Relaxed structures from a DFT study of the aqueous cleavage of the Si-Si bond of SiH(SiH3)2-SiH3 (a cluster model of silicon) by HF2⁻; 6 further explicit waters

They can include metastable forms and fragments. Learned potentials proposed many of the starting structures.

The reactants' complex (2 F, 23 H, 6 O and 4 Si atoms, charge -1, singlet), relaxed in B3LYP-D4 in a continuum of water:
35
pbc="F F F"
Si -1.685 -2.62 0.026
Si -0.27 -3.112 -1.782
Si 1.753 -4.006 -0.994
Si 0.15 -1.307 -3.223
F 0.468 0.387 2.896
F 1.136 2.566 3.111
O -1.995 1.083 1.83
O 2.253 2.621 0.552
O 1.292 0.011 0.289
O -1.098 3.738 1.964
O -0.123 3.487 -0.656
O -1.185 0.89 -0.756
H -2.87 -1.838 -0.413
H -2.166 -3.901 0.612
H -0.973 -1.865 1.085
H -0.948 -4.166 -2.593
H 1.504 -5.215 -0.164
H 2.469 -3.005 -0.161
H 2.635 -4.391 -2.128
H -1.103 -0.57 -3.537
H 0.712 -1.83 -4.498
H 1.13 -0.358 -2.641
H 0.812 1.475 3.027
H -1.199 0.691 2.249
H -1.833 2.052 1.914
H 1.967 2.737 1.481
H 2.03 1.677 0.372
H 0.466 0.209 -0.2
H 1.012 0.014 1.228
H -0.298 3.434 2.441
H -0.811 3.756 1.021
H 0.772 3.261 -0.309
H -0.533 2.61 -0.824
H -1.87 0.579 -1.365
H -1.601 0.907 0.146

The products' complex (2 F, 23 H, 6 O and 4 Si atoms, charge -1, singlet), relaxed in B3LYP-D4 in a continuum of water:
35
pbc="F F F"
Si -1.977 0.923 1.057
Si -1.795 -0.808 -0.514
Si -1.578 -0.213 -2.772
Si -3.925 -2.628 2.491
F 0.233 -0.135 -0.501
F -3.406 -1.375 -0.512
O 3.916 0.772 1.199
O 3.653 0.879 -1.596
O 2.363 3.137 1.295
O 1.231 2.242 -1.124
O 2.159 -1.482 -1.804
O 1.63 -0.751 1.704
H -1.064 0.707 2.212
H -3.359 1.066 1.595
H -1.607 2.223 0.433
H -1.158 -2.073 -0.081
H -0.482 -0.978 -3.428
H -2.823 -0.453 -3.556
H -1.246 1.233 -2.897
H -4.173 -3.201 3.839
H -5.073 -1.769 2.114
H -2.682 -1.821 2.536
H -3.773 -3.735 1.518
H 3.92 0.783 0.213
H 2.968 2.365 1.364
H 3.235 0.001 -1.753
H 2.88 1.483 -1.554
H 1.881 2.958 0.461
H 1.846 -1.673 -2.701
H 0.657 2.685 -1.766
H 0.78 1.39 -0.907
H 1.085 -0.52 0.916
H 1.396 -1.044 -1.36
H 3.151 0.194 1.425
H 1.14 -0.384 2.455

An intermediate (2 F, 23 H, 6 O and 4 Si atoms, charge -1, singlet), relaxed in B3LYP-D4 in a continuum of water:
35
pbc="F F F"
Si 1.415 -2.615 1.36
Si -0.286 -1.499 0.183
Si -1.916 -2.67 -1.032
Si -2.745 2.359 -0.006
F 0.746 -1.538 -1.41
F -1.258 -1.428 1.691
O 1.535 1.468 2.298
O -1.037 0.942 2.961
O 0.049 0.306 -3.266
O 0.154 2.53 -1.643
O 3.031 -0.165 -1.277
O 2.104 1.976 -0.161
H 0.873 -3.825 2.041
H 1.961 -1.732 2.433
H 2.565 -3.052 0.521
H -0.25 -0.025 0.092
H -1.377 -3.976 -1.508
H -2.316 -1.904 -2.247
H -3.155 -2.96 -0.258
H -2.713 2.511 1.523
H -3.326 0.944 -0.009
H -4.072 3.096 -0.193
H 2.244 -0.755 -1.35
H 2.001 0.655 2.553
H 0.58 1.295 2.521
H -1.647 1.539 2.485
H -1.182 0.064 2.543
H 0.267 -0.413 -2.631
H -0.855 0.113 -3.557
H 0.081 1.759 -2.261
H -0.728 2.545 -1.151
H 2.504 1.128 -0.563
H 3.676 -0.654 -0.744
H 1.255 2.216 -0.741
H 1.825 1.765 0.803

An intermediate (2 F, 23 H, 6 O and 4 Si atoms, charge -1, singlet), relaxed in B3LYP-D4 in a continuum of water:
35
pbc="F F F"
Si -2.079 0.726 1.684
Si -1.676 1.286 -0.554
Si -3.199 2.741 -1.574
Si -3.058 -0.657 -1.273
F 1.614 0.336 2.976
F -0.519 2.681 -0.076
O 1.899 1.929 0.771
O 2.945 0.195 -0.98
O 2.011 -1.868 2.196
O 0.159 -2.677 0.436
O 4.188 -1.624 0.634
O 1.094 -1.61 -1.892
H -1.55 1.664 2.716
H -1.523 -0.62 2.005
H -3.553 0.631 1.899
H -0.539 0.705 -1.325
H -4.527 2.603 -0.91
H -2.854 4.193 -1.549
H -3.406 2.379 -3.007
H -2.937 -0.949 -2.744
H -4.544 -0.613 -1.047
H -2.655 -1.959 -0.634
H 1.78 -0.659 2.623
H 1.754 1.404 1.587
H 1.001 2.217 0.478
H 2.553 0.873 -0.358
H 3.453 0.694 -1.637
H 1.285 -2.157 1.572
H 2.838 -1.838 1.639
H -0.725 -2.311 0.594
H 0.45 -2.283 -0.427
H 4.381 -2.423 0.12
H 3.821 -0.976 -0.018
H 1.742 -0.918 -1.609
H 0.377 -1.113 -2.317

An intermediate (2 F, 23 H, 6 O and 4 Si atoms, charge -1, singlet), relaxed in B3LYP-D4 in a continuum of water:
35
pbc="F F F"
Si -2.348 1.545 1.912
Si -1.169 1.134 -0.079
Si -2.495 0.786 -1.985
Si -1.909 -2.164 0.821
F 1.206 0.654 3.052
F -0.352 2.573 -0.374
O 2.05 2.478 1.226
O 3.115 0.891 -0.703
O 1.066 -1.569 2.23
O 0.5 -2.145 -1.971
O 2.477 -1.715 -0.034
O 1.254 0.475 -2.793
H -2.043 2.911 2.423
H -2.006 0.565 2.973
H -3.81 1.47 1.654
H -0.056 0.176 0.068
H -3.926 0.673 -1.596
H -2.364 1.938 -2.921
H -2.1 -0.446 -2.71
H -3.351 -2.628 1.003
H -1.769 -2.691 -0.614
H -2.298 -0.734 0.363
H 0.134 -1.807 1.944
H 1.732 1.845 1.909
H 1.246 2.76 0.756
H 2.79 1.5 0.012
H 4.032 1.147 -0.879
H 1.612 -1.629 1.389
H 1.122 -0.342 2.672
H -0.35 -2.323 -1.52
H 0.605 -2.868 -2.609
H 1.808 -1.93 -0.723
H 2.767 -0.799 -0.254
H 1.91 0.682 -2.094
H 0.92 -0.411 -2.546
